Simulation summary

reaction of NbBr5 with SiH2Cl2 to form Nb(SiHCl2)Br4 and HBr in the gas phase | transition-state theory with Eckart tunneling on ωB97M-V//ωB97X-D3(BJ) (remark: not checked against measurements) | log₁₀ of the rate coefficient in cm³ molecule⁻¹ s⁻¹ at 100 °C in the high-pressure limit: -32.2 | log₁₀ of the rate coefficient in cm³ molecule⁻¹ s⁻¹ at 200 °C in the high-pressure limit: -28.6 | log₁₀ of the rate coefficient in cm³ molecule⁻¹ s⁻¹ at 300 °C in the high-pressure limit: -26.2 | log₁₀ of the rate coefficient in cm³ molecule⁻¹ s⁻¹ at 400 °C in the high-pressure limit: -24.5
reaction of Ta(CH3O)I4 with CH3OH to form Ta(CH3O)2I3 and HI in the gas phase | transition-state theory with Eckart tunneling on PW6B95-D3(BJ)//ωB97X-D3(BJ) (remark: the same calculation in ωB97M-V missed its lab check on rates) | log₁₀ of the rate coefficient in cm³ molecule⁻¹ s⁻¹ at 100 °C in the high-pressure limit: -14.3 | log₁₀ of the rate coefficient in cm³ molecule⁻¹ s⁻¹ at 200 °C in the high-pressure limit: -14.5 | log₁₀ of the rate coefficient in cm³ molecule⁻¹ s⁻¹ at 300 °C in the high-pressure limit: -14.5 | log₁₀ of the rate coefficient in cm³ molecule⁻¹ s⁻¹ at 400 °C in the high-pressure limit: -14.5
vapor-phase conversion of RuF5 and CH3 into RuF4 and CH3F by an abstraction mechanism | transition-state theory with Eckart tunneling on ωB97M-V//ωB97X-D3(BJ) (remark: not checked against measurements; overstated, as the saddle lies below the reactants) | log₁₀ of the rate coefficient in cm³ molecule⁻¹ s⁻¹ at 100 °C in the high-pressure limit: -9.3 | log₁₀ of the rate coefficient in cm³ molecule⁻¹ s⁻¹ at 200 °C in the high-pressure limit: -9.7 | log₁₀ of the rate coefficient in cm³ molecule⁻¹ s⁻¹ at 300 °C in the high-pressure limit: -10.1 | log₁₀ of the rate coefficient in cm³ molecule⁻¹ s⁻¹ at 400 °C in the high-pressure limit: -10.5
gas-phase oxygen transfer Ir(EtCp)(CO) + N2O → IrO(EtCp)(CO) + N2 | transition-state theory with Eckart tunneling on PW6B95-D3(BJ)//ωB97X-D3(BJ) (remark: the same calculation in ωB97M-V missed its lab check on rates; needs a change of spin, so may be far slower; another path, which needs no crossing of spins, may set the rate; overstated, as the saddle lies below the reactants; strong spin-orbit coupling is left out; a far lower saddle may exist) | log10 of the high-pressure-limit rate constant (cm³ molecule⁻¹ s⁻¹) for the singlet pathway at 100 °C: -12.8 | log10 of the high-pressure-limit rate constant (cm³ molecule⁻¹ s⁻¹) for the singlet pathway at 200 °C: -13.2 | log10 of the high-pressure-limit rate constant (cm³ molecule⁻¹ s⁻¹) for the singlet pathway at 300 °C: -13.5 | log10 of the high-pressure-limit rate constant (cm³ molecule⁻¹ s⁻¹) for the singlet pathway at 400 °C: -13.7
reaction of InF3 with SiHCl3 to form In(SiCl3)F2 and HF in the gas phase | transition-state theory with Eckart tunneling on CCSD(T)//ωB97X-D3(BJ) (remark: not checked against measurements; its basis overbinds saddles with such heavy atoms, so the barrier is probably too low) | log₁₀ of the rate coefficient in cm³ molecule⁻¹ s⁻¹ at 100 °C in the high-pressure limit: -26.9 | log₁₀ of the rate coefficient in cm³ molecule⁻¹ s⁻¹ at 200 °C in the high-pressure limit: -24.3 | log₁₀ of the rate coefficient in cm³ molecule⁻¹ s⁻¹ at 300 °C in the high-pressure limit: -22.5 | log₁₀ of the rate coefficient in cm³ molecule⁻¹ s⁻¹ at 400 °C in the high-pressure limit: -21.3
the gas-phase protolysis SnCl3F + HF → SnCl2F2 + HCl | transition-state theory with Eckart tunneling on r2SCAN-D4//ωB97X-D3(BJ) (remark: the same calculation in ωB97M-V missed its lab check on rates) | log₁₀ of the rate coefficient in cm³ molecule⁻¹ s⁻¹ at 100 °C in the high-pressure limit: -18.2 | log₁₀ of the rate coefficient in cm³ molecule⁻¹ s⁻¹ at 200 °C in the high-pressure limit: -17.1 | log₁₀ of the rate coefficient in cm³ molecule⁻¹ s⁻¹ at 300 °C in the high-pressure limit: -16.4 | log₁₀ of the rate coefficient in cm³ molecule⁻¹ s⁻¹ at 400 °C in the high-pressure limit: -15.9
gas-phase ligand exchange between TaF5 and GeH4 to form TaHF4 and GeH3F | transition-state theory with Eckart tunneling on PW6B95-D3(BJ)//ωB97X-D3(BJ) (remark: not checked against measurements) | log₁₀ of the rate coefficient in cm³ molecule⁻¹ s⁻¹ at 100 °C in the high-pressure limit: -26.0 | log₁₀ of the rate coefficient in cm³ molecule⁻¹ s⁻¹ at 200 °C in the high-pressure limit: -23.2 | log₁₀ of the rate coefficient in cm³ molecule⁻¹ s⁻¹ at 300 °C in the high-pressure limit: -21.3 | log₁₀ of the rate coefficient in cm³ molecule⁻¹ s⁻¹ at 400 °C in the high-pressure limit: -20.0
gas-phase protolysis NiCp2 + CH3CH2OH → Ni(CH3CH2O)Cp + CpH | transition-state theory with Eckart tunneling on r2SCAN-D4//ωB97X-D3(BJ) (remark: the same calculation in ωB97M-V missed its lab check on rates) | log₁₀ of the rate coefficient in cm³ molecule⁻¹ s⁻¹ at 100 °C in the high-pressure limit: -25.5 | log₁₀ of the rate coefficient in cm³ molecule⁻¹ s⁻¹ at 200 °C in the high-pressure limit: -23.1 | log₁₀ of the rate coefficient in cm³ molecule⁻¹ s⁻¹ at 300 °C in the high-pressure limit: -21.5 | log₁₀ of the rate coefficient in cm³ molecule⁻¹ s⁻¹ at 400 °C in the high-pressure limit: -20.4
gas-phase abstraction Ru(cod)(CO)3 + H → Ru(cyclo[CH2CH2CHCHCH2CHCHCH])(CO)3 + H2, cod: 1,5-cyclooctadiene | transition-state theory with Eckart tunneling on r2SCAN-D4//ωB97X-D3(BJ) (remark: not checked against measurements) | log₁₀ of the rate coefficient in cm³ molecule⁻¹ s⁻¹ at 100 °C in the high-pressure limit: -9.0 | log₁₀ of the rate coefficient in cm³ molecule⁻¹ s⁻¹ at 200 °C in the high-pressure limit: -9.2 | log₁₀ of the rate coefficient in cm³ molecule⁻¹ s⁻¹ at 300 °C in the high-pressure limit: -9.4 | log₁₀ of the rate coefficient in cm³ molecule⁻¹ s⁻¹ at 400 °C in the high-pressure limit: -9.5
the gas-phase abstraction RhCl(CO)2 + GeH3 → Rh(CO)2 + GeH3Cl | transition-state theory with Eckart tunneling on ωB97M-V//ωB97X-D3(BJ) (remark: not checked against measurements; in ωB97M-V at 300 °C it's limited by collisions, so only an upper bound; overstated, as the saddle lies below the reactants) | log₁₀ of the rate coefficient in cm³ molecule⁻¹ s⁻¹ at 100 °C in the high-pressure limit: -9.5 | log₁₀ of the rate coefficient in cm³ molecule⁻¹ s⁻¹ at 200 °C in the high-pressure limit: -9.5 | log₁₀ of the rate coefficient in cm³ molecule⁻¹ s⁻¹ at 300 °C in the high-pressure limit: -9.4 | log₁₀ of the rate coefficient in cm³ molecule⁻¹ s⁻¹ at 400 °C in the high-pressure limit: -9.4
gas-phase protolysis Ti(N(CH3)2)2Cl2 + HCl → Ti(N(CH3)2)Cl3 + HN(CH3)2 | transition-state theory with Eckart tunneling on r2SCAN-D4//ωB97X-D3(BJ) (remark: the same calculation in ωB97M-V missed its lab check on rates; overstated, as the saddle lies below the reactants) | log₁₀ of the rate coefficient in cm³ molecule⁻¹ s⁻¹ at 100 °C in the high-pressure limit: -10.2 | log₁₀ of the rate coefficient in cm³ molecule⁻¹ s⁻¹ at 200 °C in the high-pressure limit: -10.8 | log₁₀ of the rate coefficient in cm³ molecule⁻¹ s⁻¹ at 300 °C in the high-pressure limit: -11.2 | log₁₀ of the rate coefficient in cm³ molecule⁻¹ s⁻¹ at 400 °C in the high-pressure limit: -11.5
gas-phase reaction Ir(EtCp)(CO)2 + OH → Ir(cyclo[C(CHCH3)CHCHCHCH])(CO)2 + H2O | transition-state theory with Eckart tunneling on PBE0-D3(BJ)//ωB97X-D3(BJ) (remark: not checked against measurements; overstated, as the saddle lies below the reactants) | log₁₀ of the rate coefficient in cm³ molecule⁻¹ s⁻¹ at 100 °C in the high-pressure limit: -9.8 | log₁₀ of the rate coefficient in cm³ molecule⁻¹ s⁻¹ at 200 °C in the high-pressure limit: -10.4 | log₁₀ of the rate coefficient in cm³ molecule⁻¹ s⁻¹ at 300 °C in the high-pressure limit: -10.9 | log₁₀ of the rate coefficient in cm³ molecule⁻¹ s⁻¹ at 400 °C in the high-pressure limit: -11.2
the gas-phase protolysis SiBrI3 + HI → SiI4 + HBr | transition-state theory with Eckart tunneling on CCSD(T)//ωB97X-D3(BJ) (remark: the same calculation in ωB97M-V missed its lab check on rates; its basis overbinds saddles with such heavy atoms, so the barrier is probably too low) | log₁₀ of the rate coefficient in cm³ molecule⁻¹ s⁻¹ at 100 °C in the high-pressure limit: -38.0 | log₁₀ of the rate coefficient in cm³ molecule⁻¹ s⁻¹ at 200 °C in the high-pressure limit: -32.8 | log₁₀ of the rate coefficient in cm³ molecule⁻¹ s⁻¹ at 300 °C in the high-pressure limit: -29.3 | log₁₀ of the rate coefficient in cm³ molecule⁻¹ s⁻¹ at 400 °C in the high-pressure limit: -26.9
the gas-phase protolysis MoO2(acac)2 + HCOOH → MoO2(HCOO)(acac) + Hacac, Hacac: acetylacetone (enol), acac: acetylacetonate | transition-state theory with Eckart tunneling on ωB97M-V//ωB97X-D3(BJ) (remark: this method missed its lab check on rates; overstated, as the saddle lies below the reactants) | log₁₀ of the rate coefficient in cm³ molecule⁻¹ s⁻¹ at 100 °C in the high-pressure limit: -14.2 | log₁₀ of the rate coefficient in cm³ molecule⁻¹ s⁻¹ at 200 °C in the high-pressure limit: -14.4 | log₁₀ of the rate coefficient in cm³ molecule⁻¹ s⁻¹ at 300 °C in the high-pressure limit: -14.5 | log₁₀ of the rate coefficient in cm³ molecule⁻¹ s⁻¹ at 400 °C in the high-pressure limit: -14.5
gas-phase protolysis ScCp2Cl + HI → ScCpClI + CpH | transition-state theory with Eckart tunneling on ωB97M-V//ωB97X-D3(BJ) (remark: this method missed its lab check on rates) | log₁₀ of the rate coefficient in cm³ molecule⁻¹ s⁻¹ at 100 °C in the high-pressure limit: -17.2 | log₁₀ of the rate coefficient in cm³ molecule⁻¹ s⁻¹ at 200 °C in the high-pressure limit: -16.5 | log₁₀ of the rate coefficient in cm³ molecule⁻¹ s⁻¹ at 300 °C in the high-pressure limit: -16.1 | log₁₀ of the rate coefficient in cm³ molecule⁻¹ s⁻¹ at 400 °C in the high-pressure limit: -15.8
vapor-phase conversion of ScCl3 and GeH3 into ScCl2 and GeH3Cl by an abstraction mechanism | transition-state theory with Eckart tunneling on ωB97M-V//ωB97X-D3(BJ) (remark: not checked against measurements; in ωB97M-V at 300 °C it's limited by the products' separation, so only an upper bound; overstated, as the saddle lies below the reactants) | log₁₀ of the rate coefficient in cm³ molecule⁻¹ s⁻¹ at 100 °C in the high-pressure limit: -20.9 | log₁₀ of the rate coefficient in cm³ molecule⁻¹ s⁻¹ at 200 °C in the high-pressure limit: -18.6 | log₁₀ of the rate coefficient in cm³ molecule⁻¹ s⁻¹ at 300 °C in the high-pressure limit: -17.0 | log₁₀ of the rate coefficient in cm³ molecule⁻¹ s⁻¹ at 400 °C in the high-pressure limit: -16.0